Computed values

amorphous InGaZnO4, O atom (bonded to 2 In, 1 Ga and 1 Zn; 3.69 Å from the defect) at an O vacancy (charge 0; the missing O was bonded to 2 In and 1 Ga; nearest metals In at 1.4 Å, Ga at 1.7 Å, In at 2.2 Å, Ga at 3.7 Å and Ga at 3.7 Å) | r²SCAN (remark: not checked against measurements; a learned potential made the glass; with the core hole its sign may differ) | initial-state O 1s binding-energy shift (relative to its element's mean in the defect-free film) 0.44 eV | initial-state O 1s binding-energy shift (relative to the same atom without the defect) 0.07 eV